{"formula": "monoclinic KTlSnSe2", "sg": "C2/m, #12", "xc": "r²SCAN+rVV10", "energy spacing of the two uppermost valence bands [eV]": 0.34}